Computed values

When interstitial N in W5Si3 (I4/mcm) is calculated with DFT-PBEsol (remark: not checked against measurements), the formation energy relative to that of N's most stable site (extreme W-rich limit, where a native defect costs no energy) is 0.61 eV, the formation energy relative to that of N's most stable site (extreme Si-rich limit, where a native defect costs no energy) is 0.74 eV and the formation energy relative to that of N's most stable site (chemical potentials midway between their two extremes) is 0.35 eV.
We ran DFT (r2SCAN) on a twofold-coordinated N with a dangling bond (bonded to two Si) near the Si3N4/Si(111) interface (0.8 Å into the a-Si3N4 from interface 1) (remark: one site in one model; the glass itself may hold the carrier; the same calculation in HSE06 missed its lab check) and found that its transition level above valence band of Si (0/-1) is 0.11 eV.
We ran CCSD(T)//ωB97X-D3(BJ) on gaseous SiH2(NHMe2) (name: (dimethylamine)dihydridosilicon) (remark: not checked against measurements) and found that its vertical ionization energy is 7.38 eV and its adiabatic ionization energy is 6.74 eV.
We ran transition-state theory on optB88-vdW//r2SCAN+rVV10 on the reaction [CHO2]* + Ru(EtCp)2 → EtCp* + [CHO2]Ru(EtCp)* (Ru(EtCp)2 = bis(ethylcyclopentadienyl)ruthenium) at a full inhibitor layer of HCOOH (bound by HCOOH → CHO2* + ½ H2; 5.6 per nm²) on clean (100)-oriented TiN surface (1.78 nm² supercell, gas pressure 10 Pa) (remark: not checked against measurements; from a constrained structure, not a true saddle; the final products' energy is unknown; with estimated vibrations) and found that its log10 of the net rate per site in s⁻¹, ignoring competing reactions (150 °C) is -34.3, its log10 of the net rate per site in s⁻¹, ignoring competing reactions (250 °C) is -27.9 and its log10 of the net rate per site in s⁻¹, ignoring competing reactions (350 °C) is -23.6.
We ran CCSD(T)//ωB97X-D3(BJ) on the reaction TaCl2(NH2)(g) + e⁻ → TaCl(NH2)⁺(g) + Cl(g) + 2e⁻ (remark: not checked against measurements; a ground state's spin is unsure) and found that its thermochemical threshold energy at 0 K is 12.05 eV.
When plasma-free (thermal) ALD of Mo on Mo(110) (dosing order: H2Mo(EtCp)2, CH3OH) (doses: 10 Pa for 2 s then 100 Pa for 10 s, with 5 s purges) is calculated with a mean-field microkinetic model on RPBE//rev-vdW-DF2 (worse than guessing on published processes) (remark: this model missed its lab check; the precursor already loosens a ligand as it lands; the model has no sink for the precursor's carbon, so any that stays limits growth; no growth of Mo, with solid Mo2C favoured; that may be false, as this functional puts deposition too far uphill), the net Mo growth per cycle (100 °C) is 0.00 atoms/nm² and the net Mo growth per cycle (200 °C) is 0.00 atoms/nm².
When tetragonal Hf0.5Zr0.5O2:Ge (P42/nmc, Ge at 6.25% of cations) (εxx = εyy = +2% referred to the polar phase's (001) plane, this phase's own lowest-energy orientation, one SQS realization, Hf15Zr15Ge2O64) is calculated with DFT (r2SCAN) (remark: not checked against measurements; the tetragonal cell is distorted, and is tetragonal only on average), the mean optical permittivity is 4.68.
We ran DD-PBE0 on r2SCAN geometries on an interstitial Cd atom in fluorinated silicate glass (SiOF) containing 7% F (ground-state site in each structural model, averaged over models) (remark: not checked against measurements; the glass is a bond-switching model) and found that its transition level above valence band (+2/+1) is 4.74 eV and its transition level above valence band (+1/0) is 5.61 eV.
We ran HSE06 on r2SCAN+rVV10 geometries on a slab model of the orthorhombic Pca21 ZrO2 (111) surface (free-standing, 4 cation layers) (polar axis ∥ c, adsorbate-free) (remark: not checked against measurements; the k-mesh can miss a band edge) and found that its electron affinity (from the bulk band edge, polarization's positive face) is 2.06 eV and its electron affinity (from the bulk band edge, polarization's negative face) is 3.24 eV.
We ran r2SCAN+rVV10//rev-vdW-DF2 on the reaction CH3C(C)C(CC)CHCHCC* → CH3C(C)C(C)CHCHCC* + C* on Ru(0001) (remark: not checked against measurements) and found that its reaction energy (each species adsorbed separately) is -0.59 eV.
When a hole-induced peroxide defect (self-trapped holes, net charge +2) in amorphous In-Ga-Zn oxide of atomic ratio In:Ga:Zn = 2:1:2 (on atoms within a few Å of an O site at the top of the valence band, originally bonded to Ga at 1.90 Å, Zn at 1.94 Å, Zn at 2.04 Å, In at 2.11 Å) is calculated with DD-PBE0 (remark: a learned potential made the glass; not checked against measurements, and a related check on crystals missed; one site in one model; includes a lasting rearrangement of the glass), the transition level below conduction band (+2/0) is 1.98 eV and the transition level above valence band (+2/0) is 1.25 eV.
When an isolated pair of neutral Ir atoms (lowest electronic state found, spin-unrestricted) is calculated with scalar-relativistic r2SCAN, the expectation value of S² (0.45 Å apart) is 0.00, the expectation value of S² (0.5 Å apart) is 2.00, the expectation value of S² (0.6 Å apart) is 2.00, the expectation value of S² (0.7 Å apart) is 6.01, the expectation value of S² (0.8 Å apart) is 6.01 and the expectation value of S² (0.9 Å apart) is 6.01.
We ran r2SCAN+rVV10 on Al-substituted rutile TiO2 (16-f.u. supercell, 2 Al_Ti, 1 oxygen vacancy) (lowest-energy configuration found, (100) film under -1% biaxial strain, space group Cm) (remark: not checked against measurements; the rutile cell can't hold a distortion that may lower it) and found that its mean bond length of Al is 1.894 Å, its shortest bond of Al is 1.854 Å, its effective coordination number of Al is 5.9, its largest displacement of Al from its ideal site is 0.07 Å, its mean bond length of Ti is 1.930 Å and its shortest bond of Ti is 1.747 Å.
When an H atom (neighbours Zn at 1.68 Å (which has 4 O), Zn at 2.00 Å (5 O), Zn at 2.24 Å (4 O); nearest O at 2.14 and 2.21 Å) with the most spin in its sphere at interstitial H (charge 0; as H on metal; nearest metals Zn at 1.7 Å, Zn at 2.0 Å, Zn at 2.2 Å, Zn at 2.7 Å and Zn at 2.8 Å) in amorphous indium zinc oxide with an atomic In:Zn ratio of 1:3 is calculated with DFT (r2SCAN) (remark: a learned potential made the glass; the structure isn't a minimum in HSE06; this form is never the stable one in HSE06), the net s spin on the atom (in its PAW sphere) is 0.206 electrons.
We ran PBEsol ΔSCF on r2SCAN geometries on the (Mg_{Si}–Ge_{Si}) defect complex in quartz (SiO2) (#154) (charge -2, atom: Ge with 4 O at 1.68 to 1.78 Å, part of the defect) (remark: such values missed their lab check) and found that its core-level Ge 2p binding-energy shift (relative to Ge on Si's site at charge 0) is -2.45 eV.
When B3 (zinc blende) GaN containing 12.5 at.% substitutional Ca (cation-site basis) and 4.17% compensating V_N (N-site basis) (unstressed, disorder represented by a single Ga42Ca6N46 quasirandom cell) is calculated with DFT-PBEsol (remark: not checked against measurements), the lattice constant a is 4.583 Å.